Crystal, Symmetry, Functional, Average distance between Au and its 6 nearest neighbours [Å]
Sn4Au3CuSr2, No. 1, DFT (r2SCAN), 2.806